Calculated properties

* clean Ti(0001), ordered monolayer of the amine C8H19N (R-NH2 → RNH2*, R = octyl): r²SCAN+rVV10 on rev-vdW-DF2 geometries (remark: not checked against measurements; r2SCAN+rVV10's magnetism here may be an artefact; a small difference, which magnifies errors; at one density or more, without spin, though the layer may be magnetic) reaction energy per added molecule (on going from 3.85 to 4.49 per nm², negative if favourable) -1.5 eV, reaction energy per added molecule (on going from 4.49 to 5.39 per nm², negative if favourable) -0.7 eV
* α-Al₂O₃ (R3̄c, No. 167), complex of Zn at the Al position and Zn at the Al position, lowest-energy configuration for each charge state: r²SCAN (remark: the supercell may bias an open shell's anisotropy; not checked against measurements) slope of the formation energy with tensile biaxial strain in the (001) plane (charge -1, Fermi level at the valence band top) -339 meV/%, slope of the formation energy with tensile strain under uniaxial stress along [100] (charge -1, Fermi level at the valence band top, minimum over orientations) -147 meV/%, slope of the formation energy with tensile strain under uniaxial stress along [100] (charge -1, Fermi level at the valence band top, maximum over orientations) -103 meV/%
* amorphous In-Ga-Zn oxide (In:Ga:Zn = 1:1:2), O atom (bonded to 1 In and 3 Zn; 2.93 Å from the defect) at an O vacancy (charge +2; the missing O was bonded to 4 Zn; nearest metals Zn at 1.9 Å, Zn at 2.2 Å, Zn at 2.4 Å, Zn at 2.7 Å and Zn at 2.9 Å): r²SCAN (remark: not checked against measurements; a learned potential made the glass; without the cell's charged background, about 0.2 eV higher per unit of positive charge; with the core hole its sign may differ) initial-state O 1s binding-energy shift (relative to its element's mean in the defect-free film) -0.14 eV, initial-state O 1s binding-energy shift (relative to the same atom without the defect) -0.13 eV
* a single W adatom on Cu(100) with Ge in a quarter of its top layer: r²SCAN+rVV10 (remark: the adatom is metastable, as it's lower once it enters or rearranges the surface; functionals disagree on its spin; the added element's arrangement is assumed) distance to the nearest Ge atom (at its lowest site) 2.47 Å, height above the clean surface's outermost atom (at its lowest site) 1.60 Å, Bader charge (at its lowest site) 0.27 e, magnitude of its Hirshfeld spin moment (at its lowest site) 3.16 μB
* the reaction CCHCH2CHCCHCHC* + O* → CCHCHCHCCHCHC* + OH* on Pt(111): r²SCAN+rVV10//rev-vdW-DF2 (remark: not checked against measurements) reaction energy (each species adsorbed separately) 0.25 eV
* cubic GaP, Zr at the Ga position, charge -1, spin 1, about Td symmetry, nucleus: P with 4 Ga at 2.35 to 2.36 Å, 9.74 Å from the atom with the most spin, mean of 12 alike: HSE net spin on the atom (in its Voronoi cell) 0.002 electrons
* BP (F4̄3m, No. 216), pure shear stress on the (111) plane in the [1̄1̄2] direction: r²SCAN strain normal to the plane (at 1.4% shear strain) 0.0 %, strain normal to the plane (at 3.5% shear strain) 0.0 %, strain normal to the plane (at 7% shear strain) 0.2 %, strain normal to the plane (at 10.5% shear strain) 0.5 %, strain normal to the plane (at 14% shear strain) 0.9 %, strain normal to the plane (at 17.5% shear strain) 1.5 %
* α-cristobalite SiO2(101) with 4.9 single silanols per nm², loss peak (mostly the O-H stretch of OH bonded to Si) in the infrared difference spectrum (after less before, reacting groups only, field normal to the surface, 20 cm-1 line width) of the step O-SiMe3* + BCl3 → O-BCl2* + SiMe3Cl (earlier: SiMe3(NMe2) binds at O-H and loses NMe2 as HNMe2), 1.6 nm² cell: r²SCAN+rVV10 (remark: not checked against measurements; the product may have lower forms) infrared intensity lost (per cell, as that of one line of the same height) 24 km/mol